DFT results

formula & case & functional & remark & result \\
\hline
amorphous InGaZnO4 of low density (5.24 g/cm³) & O atom (bonded to 2 Ga and 1 Zn; 2.51 Å from the defect) at interstitial H (charge -1; as a hydroxyl; nearest metals Ga at 2.5 Å, Ga at 2.7 Å, In at 2.7 Å, Ga at 3.3 Å and Zn at 3.3 Å) & HSE06 on r2SCAN geometries & such values missed their lab check; a learned potential made the glass; metals trap two of the electrons, and in HSE06 such forms are almost never as stable as charge +1; includes a lasting rearrangement of the glass & ¹⁷O QCC (C_Q) 6.55 MHz \\
reaction Ru(dmbd)(CO)3* → Ru(CO)3* + dmbd* on Ru(10-15) & dmbd: 2,3-dimethylbutadiene & optB88-vdW//rev-vdW-DF2 & the same calculation in rev-vdW-DF2 missed its lab check; the path may rise further; it probably has a faster way to split; only an estimate, as no saddle converged & energy barrier for the surface reaction from the adsorbed initial state 0.79 eV; transition-state energy relative to the gas-phase reactant -3.06 eV \\
reaction Ir(CH3CH(CH2)CH3)F5* → Ir(CH3C(CH2)CH3)F5* + H* on Al/Ir-terminated IrAl(110) & - & harmonic transition-state theory on rev-vdW-DF2 & this method missed its lab check on barriers; a bond is so stretched that an adsorbate may be little more than its pieces & log10 of the forward rate constant in s⁻¹ at 200 °C 6.7; log10 of the forward rate constant in s⁻¹ at 300 °C 7.8; log10 of the forward rate constant in s⁻¹ at 400 °C 8.6 \\
Si(100)-2×1:H, with a single H on every dimer atom & HfCl4 adsorbed on a full inhibitor layer of butylphosphonic acid (bound by BuPO3H2 + H* → PC4H10O3* + H2; 5.1 per nm²), A = 1.18 nm², P = 10 Pa & transition-state theory on r2SCAN+rVV10 & not checked against measurements; with estimated vibrations & log10 of the equilibrium fractional coverage by the intact molecule at 250 °C, ignoring reactions -8.3 \\
clean (110) facet of W & H2 adsorbed on a full inhibitor layer of butanal (bound by butanal → C4H7O* + ½ H2; 4.0 per nm²), 1.48 nm² of surface per supercell & r2SCAN+rVV10 & - & minimum adsorbate–surface H–H distance 2.40 Å; net molecular charge in the adsorbed state (Bader partitioning) 0.00 e \\
the gas-phase reaction cyclo[C(CH2CH3)(SiI3)CHCHCHCH] → EtCp + SiI3 & - & PBE0-D3(BJ) & not checked against measurements & enthalpy change for the reaction at 298 K 251.2 kJ mol⁻¹; Δ_rS(298 K, 1 bar) 208 J/(mol K) \\
amorphous In2O3 & O atom (bonded to 4 In; 3.17 Å from the defect) at an O vacancy holding one H (charge +1; as H on metal; the missing O was bonded to 3 In; nearest metals In at 1.9 Å, In at 2.3 Å, In at 2.4 Å, In at 3.4 Å and In at 4.0 Å) & LAK on r2SCAN geometries & such values missed their lab check; a learned potential made the glass & ¹⁷O QCC (C_Q) 1.17 MHz \\
V_O + N near the interface of a-HfO2 on a-InGa3Zn2O8 & 5.8 Å from interface 1 on the amorphous HfO2 side & TASK & one site in one model; a metastable level in HSE06; the same calculation in HSE06 missed its lab check & thermodynamic transition level ε(0/-1) relative to the valence band maximum of amorphous InGa3Zn2O8 1.70 eV \\
am-SiO2 with a surface F concentration of 4.1 at./nm² & surface Si atom (bonded to F and 2 O, and to C of the adsorbate; 1.2 Å below the adsorbate-free surface's top heavy atom) beside reacted AlMe2Cl (split into CH3AlCl (on O) and CH3 (on Si)), θ = 0.69 nm⁻² & PBEsol ΔSCF on r2SCAN+rVV10 geometries & its lab check passed, but had no case like this; one small patch, and a learned potential made the glass; the surface is metastable, as it has a lower form; other products may be lower & Si 2p3/2 core-level binding energy (CLBE, from the surface's pre-adsorption vacuum level, aligned to one measured peak) 108.81 eV; Si 2p3/2 relative binding energy (substrate line set to zero) -0.44 eV \\
CH3CH(CH3)NC(CH2)NC(CH3)CH3 adsorbate on the Ni/Si-terminated NiSi(111) facet & - & RPBE//rev-vdW-DF2 & the same calculation in rev-vdW-DF2 missed its lab check & E_form (ref. CH4(g), NH3(g), H2(g)) 9.54 eV \\
CoCp(CO)2 adsorbed on Co/Si-terminated CoSi2(110) & - & r2SCAN+rVV10//rev-vdW-DF2 & the same calculation in rev-vdW-DF2 missed its lab check on binding energies & harmonic Gibbs free energy of adsorption at 10 Pa and 200 °C -0.72 eV; harmonic Gibbs free energy of adsorption at 10 Pa and 300 °C -0.43 eV; harmonic Gibbs free energy of adsorption at 10 Pa and 400 °C -0.15 eV \\
a free-standing (112) film of 8 cation layers cut from tetragonal (P42/nmc) ZrO2 & indexed on a 3.6 × 3.6 × 5.2 Å cell, at -1.5% biaxial strain, bare & one-shot HSE06 on r2SCAN+rVV10 orbitals and geometries & not checked against measurements; the k-mesh can miss a band edge & ionisation energy I (mean of top and bottom faces) 6.83 eV; E_ea averaged over the two sides 1.93 eV; calculated electronic band gap (counting any surface states) 4.89 eV \\
vapor-phase SeCl(NCO) splitting into neutral SeCl and NCO fragments & - & B2GP-PLYP-D3(BJ)//ωB97X-D3(BJ) & not checked against measurements & bond dissociation energy D_0 2.55 eV \\
amorphous Ga2O3 & Ga atom (bonded to 4 O; 2.46 Å from the defect) at interstitial H (charge -1; as H on metal; nearest metals Ga at 1.6 Å, Ga at 2.2 Å, Ga at 2.5 Å, Ga at 2.6 Å and Ga at 3.2 Å) & r2SCAN meta-GGA & not checked against measurements; a learned potential made the glass; usually not the lowest form at this charge; includes a lasting rearrangement of the glass; without the cell's charged background, about 0.2 eV higher per unit of positive charge; with the core hole its sign may differ & initial-state Ga 1s core-level binding energy shift relative to the Ga average in the defect-free film -0.06 eV; Ga 1s binding energy shift in the initial-state approximation, relative to the same atom without the defect -0.13 eV \\
Si(CH3)(CHCH2) on Al-terminated θ-CuAl2(001) & - & rev-vdW-DF2 & this method missed its lab check & E_form (ref. CH4(g), SiH4(g), H2(g)) 1.45 eV \\
non-crystalline HfO2 confined between the (001) faces of two TiN electrodes & Ti atom (bonded to 5 N at 1.97 to 2.13 Å; in the electrode's outer plane) in a stack & r2SCAN ΔSCF & atoms' shifts narrowly missed their lab check; one small model of the interface; the stack has a lower, rebuilt form & Ti 2p3/2 core-electron binding energy (CEBE) from the Fermi level, with one-line calibration to experiment 454.98 eV; Ti 2p chemical shift from the mean binding energy in the electrode interior -0.20 eV \\